Calculated properties

When the point defect $\mathrm{As_{Se}}$ in cubic ZnSe (in the q = -1 charge state) is calculated with r²SCAN, the mean Bader charge on 4 Zn atoms at 2.4 Å from the defect centre is 0.70 e and the mean Bader charge on 11 Se atoms at 4.0 Å from the defect centre is -0.80 e.

We ran r²SCAN on Zn diffusing by the vacancy mechanism in VN (space group P$\bar{6}$m2, No. 187) (V-site substitutional–vacancy pair, vacancy also on the V site) (remark: a structure wasn't relaxed in its final electronic state) and found that its net atomic charge of Zn from Bader analysis, lowest-energy state is 1.09 e, its Zn magnetic moment in the lowest-energy configuration is 0.05 μB, its ground-state relaxation volume is 0.6 Å^3, its nearest zinc-nitrogen separation in the lowest-energy state is 2.08 angstrom and its nearest zinc-vanadium separation in the lowest-energy state is 2.61 angstrom.

When a surface Zn atom (bonded to O and 2 F, and to N of the adsorbate; 0.2 Å below the adsorbate-free surface's top heavy atom) beside intact adsorbed SiMe2(NMe2)2 on fluorinated hexagonal (wurtzite) ZnO(10$\bar{1}$0) with a surface F density of 11.9 nm⁻² (at a coverage of 0.75/nm²) is calculated with r2SCAN on r2SCAN+rVV10 geometries (remark: the surface is metastable, as it has a lower form; a bond of the surface opens), the ground-state Bader charge of Zn is 1.36 e and the final-state partial charge on Zn from Bader analysis, including the charge of the core hole is 1.92 e.

We ran r²SCAN on the ($\mathrm{Zn_{In}}$ + $\mathrm{W_{In}}$) complex in c-In$_{2}$O$_{3}$ (charge +2, on the In site with 6 O at 2.13 to 2.23 Å, atom: Zn with 4 O at 1.96 to 2.15 Å, part of the defect) and found that its ground-state Bader charge of Zn is 1.33 e.

We ran r²SCAN on an excess Zn atom in non-crystalline Mo$_{2}$C (geometry-optimized from the largest cavities, site average) (remark: a learned potential made the glass) and found that its net Bader charge on Zn in the relaxed resting position is 0.04 e, its atoms-in-molecules (AIM) volume of Zn at its stable site is 11.1 Å^3, its μ(Zn) at the equilibrium site is 0 μB and its nearest-neighbour distance from Zn at its equilibrium position is 2.08 angstrom.

We ran r²SCAN on the point defect $\mathrm{Zn_{C}}$ in Mo$_{2}$C (space group Pbcn, No. 60) and found that its Bader charge on Zn is -0.69 e, its magnetic moment on the Zn atom is 0 μB, its defect relaxation volume is 12.6 Å^3, its d$_{min}$(Zn-Mo) is 2.34 angstrom and its d$_{min}$(Zn-C) is 3.00 angstrom.

We ran r2SCAN on r2SCAN+rVV10 geometries on a surface Zn atom (bonded to 3 S, and to S of the adsorbate; 2.1 Å below the adsorbate-free surface's top heavy atom) beside reacted EtSH (bonded to the surface, from which H2S came loose) on zinc-blende ZnS(110) with one H$_{2}$S per top-layer Zn, one third dissociated to SH + H (at a coverage of 0.82/nm²) (remark: the surface is metastable, as it has a lower form; other products may be lower) and found that its ground-state Bader charge of Zn is 0.93 e and its final-state partial charge on Zn from Bader analysis, including the charge of the core hole is 1.41 e.

We ran r²SCAN on the ($\mathrm{Zn_{Ga}}$ + $\mathrm{Ga_{As}}$) complex in zinc-blende GaAs (charge -1, atom: Zn with 3 As at 2.39 Å and 1 Ga at 3.07 Å, part of the defect) and found that its ground-state Bader charge of Zn is 0.49 e.